Zn on the In site (ZnIn) in CuMg<sub>2</sub>InS<sub>4</sub> [No. 121] was studied in r2SCAN with HSE06 band edges (remark: further charges may be stable), where its E(0/−1) - E<sub>VBM</sub> equals 0.66 eV and its E<sub>CBM</sub> - E(0/−1) equals 1.74 eV.
Within HSE06, Al on Si's site next to P on Si's site in ZrSiO4 [I41/amd] is found to have a metastable E(0/−1) - E<sub>VBM</sub> of 6.14 eV, a metastable E<sub>CBM</sub> - E(0/−1) of 0.31 eV, a metastable E(−1/−2) - E<sub>VBM</sub> of 5.50 eV and a metastable E<sub>CBM</sub> - E(−1/−2) of 0.95 eV.
Mn on the Sn site (MnSn) in Zn<sub>2</sub>SnSe<sub>4</sub> [No. 82] was studied in r2SCAN+rVV10 with HSE06 band edges, where its no. of unpaired e⁻ (charge +1) equals 2, its no. of unpaired e⁻ (charge 0) equals 3, its no. of unpaired e⁻ (charge -1) equals 4 and its no. of unpaired e⁻ (charge -2) equals 5.
Within HSE06, the (010) facet of LaMgB<sub>3</sub>O<sub>7</sub> [No. 67] (terminated by a half layer of LaO, with BO beneath, from the bulk band edges) is found to have an ionization potential of 5.9 eV.
Cl on the O site (ClO) in MgTi<sub>2</sub>O<sub>2</sub>(PO<sub>4</sub>)<sub>2</sub> [No. 14] (Wyckoff position 4e at (0.23, 0.16, 1.0)) was studied in r2SCAN with HSE06 band edges (remark: further charges may be stable), where its emission linewidth at 300 K for hole capture by the 0 charge state equals 0.72 eV.
Within r2SCAN, a random alloy of Cu2Hg0.5Mn0.5SiSe4 [Pmn21] is found to have a formation energy from the elements of -0.4 eV atom⁻¹.
Li on the Be site (LiBe) in CdBeS<sub>2</sub> [No. 33] (growth conditions giving the lowest defect formation energy) was studied in r2SCAN with HSE06 band edges, where its formation energy (E<sub>F</sub> = E<sub>g</sub>/2) equals 0.08 eV.
The (111) facet of Li<sub>3</sub>Au [No. 225] (Li-terminated, with Au beneath) was studied in r2SCAN, where its workfunction equals 2.5 eV.
Within HSE06, the (102) surface of juangodoyite Na2Cu(CO3)2 [P21/c] (ending in NaO over O, from the bulk band edges) is found to have an ionization potential of 7.3 eV.
Within r2SCAN, the (110) surface of rock-salt CaO [Fm-3m] (ending in half a plane of CaO over CaO, from the bulk band edges) is found to have an ionization potential of 4.4 eV.
N on B's site next to interstitial H in h-BN [P63/mmc] was studied in HSE06 (remark: the host may rearrange around N_B–H_i(-1)), where its E(0/−1) - E<sub>VBM</sub> equals 3.86 eV, its E<sub>CBM</sub> - E(0/−1) equals 1.69 eV, its E(−1/−2) - E<sub>VBM</sub> equals 4.58 eV and its E<sub>CBM</sub> - E(−1/−2) equals 0.97 eV.
A Ti vacancy (VTi) in Li<sub>2</sub>Ti<sub>6</sub>O<sub>13</sub> [No. 12] (Wyckoff position 4i (0.23, 0, 0.77)) was studied in r2SCAN with HSE06 band edges (remark: further charges may be stable), where its no. of unpaired e⁻ (charge +4) equals 2, its no. of unpaired e⁻ (charge +3) equals 3, its no. of unpaired e⁻ (charge +2) equals 2, its no. of unpaired e⁻ (charge -1) equals 1 and its no. of unpaired e⁻ (charge -4) equals 0.00.
Within HSE06, Mg on Hf's site next to Ta on Hf's site in HfO2 [Pca21] (remark: the host may rearrange around Mg_Hf–Ta_Hf(+2); the host may rearrange around Mg_Hf–Ta_Hf(+1); a lower state of Mg_Hf–Ta_Hf(+2) may be missing) is found to have an E(+2/+1) - E<sub>VBM</sub> of 0.62 eV and an E<sub>CBM</sub> - E(+2/+1) of 5.47 eV.
Within r2SCAN+rVV10, the (110) facet of Ba<sub>2</sub>SnS<sub>4</sub> [No. 14] (Ba-terminated, with S beneath, from the bulk band edges) is found to have an ionization potential of 4.5 eV.
The (010) surface of Cu3AsS4 [Pmn21] (ending in Cu2S2 over CuAsS2, from the bulk band edges) was studied in r2SCAN, where its ionization potential equals 5.0 eV.
Within r2SCAN with HSE06 band edges, Mg on Li's site in NaLi3SiO4 [I41/a] (site 16f at 0.03 0.09 0.56, in the growth that favours it most) (remark: further charges may be stable) is found to have a formation energy (E<sub>F</sub> = E<sub>g</sub>/2) of -0.50 eV.
Within r2SCAN, the (130) facet of SrSnSiO<sub>5</sub> [No. 15] (terminated by 2 O, with O beneath) is found to have an E<sub>surf</sub> of 1.4 J/m².
The (01-12) facet of LiHF<sub>2</sub> [No. 166] (F-terminated, with LiH beneath, from the bulk band edges) was studied in r2SCAN, where its ionization potential equals 9.4 eV.
Within r2SCAN with HSE06 band edges, Mg on the Lu site (MgLu) in pyrochlore Lu<sub>2</sub>Sn<sub>2</sub>O<sub>7</sub> (growth conditions giving the lowest defect formation energy) is found to have a formation energy at the VBM for charge state +2 of 1.51 eV, a formation energy at the VBM for charge state 0 of 2.40 eV and a formation energy at the VBM for charge state -1 of 3.20 eV.
The (100) facet of Sb<sub>2</sub>SeS<sub>2</sub> [No. 62] (S-terminated, with SbS beneath, from the bulk band edges) was studied in r2SCAN+rVV10, where its electron affinity equals 4.5 eV.
Cu<sub>2</sub>ReCl<sub>6</sub> [No. 148] was studied in r2SCAN+rVV10, where its single-layer electron affinity equals 4.87 eV, its monolayer thickness t (top to bottom atomic plane) equals 2.79 Å, its interlayer d-spacing of the bulk equals 5.73 Å and its minimum interatomic separation between neighbouring layers equals 3.56 Å.
Interstitial Na diffusion in Si<sub>3</sub>N<sub>4</sub> [No. 176] (β-phase, 1+ charge state) was studied in HSE06, where its barrier to migration in the [0 0 1] direction equals 0.01 eV.
The (0001) surface of ZrRu6P4 [P-6m2] (ending in Ru3P3 over ZrRu3P) was studied in r2SCAN, where its workfunction equals 4.8 eV.
La on the Ca site (LaCa) in CaSc<sub>2</sub>O<sub>4</sub> [No. 227] (growth conditions giving the lowest defect formation energy) was studied in r2SCAN with HSE06 band edges (remark: further charges may be stable), where its formation energy (E<sub>F</sub> = E<sub>g</sub>/2) equals -1.46 eV.
Y on the Ge site neighboring F on the O site (YGe–FO) in alpha-quartz GeO<sub>2</sub> [No. 152] was studied in HSE06 (remark: Y_Ge can rearrange into a lower defect), where its binding energy E<sub>b</sub> (energy cost of separating the pair) for F<sub>O</sub><sup>+1</sup> + Y<sub>Ge</sub><sup>0</sup> → (F<sub>O</sub>-Y<sub>Ge</sub>)<sup>+1</sup> equals 1.44 eV, its binding energy E<sub>b</sub> (energy cost of separating the pair) for F<sub>O</sub><sup>+1</sup> + Y<sub>Ge</sub><sup>-1</sup> → (F<sub>O</sub>-Y<sub>Ge</sub>)<sup>0</sup> equals 1.96 eV and its binding energy E<sub>b</sub> (energy cost of separating the pair) for F<sub>O</sub><sup>-1</sup> + Y<sub>Ge</sub><sup>-1</sup> → (F<sub>O</sub>-Y<sub>Ge</sub>)<sup>-2</sup> equals 0.20 eV.
Within r2SCAN, the (01-12) facet of Ca<sub>2</sub>Pd<sub>3</sub>Ge [No. 166] (Ca-terminated, with 2 Pd beneath) is found to have a workfunction of 2.7 eV.
The (010) facet of LiGe<sub>2</sub>N<sub>3</sub> [No. 36] (LiGe<sub>2</sub>N<sub>2</sub>-terminated, with N beneath) was studied in r2SCAN, where its outward relaxation of surface Ge atoms relative to the slab center equals -0.28 Å, its outward relaxation of surface Li atoms relative to the slab center equals -0.10 Å and its outward relaxation of surface N atoms relative to the slab center equals -0.05 Å.
The (110) facet of Pb<sub>3</sub>SnTe<sub>4</sub> [No. 123] (Pb<sub>3</sub>SnTe<sub>4</sub>-terminated, with Pb<sub>3</sub>SnTe<sub>4</sub> beneath, from the bulk band edges) was studied in r2SCAN+rVV10, where its ionization potential equals 4.2 eV.
Interstitial Se (Se<sub>i</sub>) in antifluorite Na<sub>2</sub>Se was studied in HSE06 (remark: further charges may be stable), where its E(+2/0) - E<sub>VBM</sub> equals 0.45 eV, its E<sub>CBM</sub> - E(+2/0) equals 2.59 eV, its E(0/−2) - E<sub>VBM</sub> equals 2.53 eV and its E<sub>CBM</sub> - E(0/−2) equals 0.52 eV.
The (001) facet of CuAu-type CuInSe<sub>2</sub> (terminated by a half layer of Cu, with Se beneath) was studied in r2SCAN+rVV10, where its outward relaxation of surface Cu atoms relative to the slab center equals -1.18 Å.
Within HSE06, the (111) surface of C22H24CuN4O4 [P-1] (ending in half a plane of H over half a plane of H and H, from the bulk band edges) is found to have an electron affinity of 2.6 eV.
The (011) facet of Sb<sub>2</sub>S<sub>6</sub>O<sub>21</sub> [No. 2] (terminated by 2 O, with O beneath) was studied in r2SCAN+rVV10, where its E<sub>surf</sub> equals 0.3 J/m².